1. rhombohedral Ga₂CrSbTe₃ (space group R3m): r2SCAN+rVV10 formation energy -0.34 eV/atom
2. cubic Cu₃ScAl₄O₁₂ (space group Im3̄), compare: mixture: PBEsol against the same mixture energy in PBEsol above the mixture of its competing phases 36 meV per atom
3. K3LuBr6 (space group R-3c): HSE06 with spin-orbit coupling excess of the least direct gap over the band gap with spin-orbit coupling in HSE06 0.02 eV
4. rhombohedral potassium bromate (KBrO₃) (space group R3m): DFT (r2SCAN) net magnetic moment 0.00 μB/atom
5. monoclinic RaMnO₂ (space group P2₁/c): r2SCAN+U theoretical least direct gap 1.39 eV
6. hexagonal Na₂NbO₂ (space group P6₃/mmc): DFT (r2SCAN) volume 13.9 Å³/atom
7. Li5NBr2 (space group Immm): DFT (r2SCAN) volume 17.2 Å³/atom
8. tetragonal ThFeGe (space group I4₁md): DFT (r2SCAN) density 9.45 g/cm³, energy above competing phases 185 meV/atom, cohesive energy 5.25 eV/atom, states at Fermi level 0.59 per eV per atom